CrWB2 [Amm2, #38], +1.2% biaxial strain in the (100) plane | DFT-PBEsol | DOS within ~0.2 eV of E_F 0.605 states/eV per atom | average band velocity magnitude at E_F 4.015 10⁵ m/s | avg. in-plane stress (+ = tension) 7.550 GPa
Sr2TiReO6 [Fm-3m, #225] | WC | DOS within ~0.2 eV of E_F 0.412 states/eV per atom | maximum atom-resolved spin moment 0.000 Bohr magnetons